PBEsol+DMFT predicts that PdCuAg2K2S4 (Cm) has a theoretical band gap Eg of 0.00 eV.
HSE06+D3(BJ) predicts that Cu2N2C2SO (Pm) has a theoretical band gap Eg of 3.17 eV.
HSE06 gives HfCrNaTe4 (Cm) (spins alternating (010) planes) a theoretical band gap Eg of 0.59 eV.
LAK gives AlGaN2 (P3m1) (P3m1 order with 12% unlike pairs) a theoretical band gap Eg of 3.28 eV.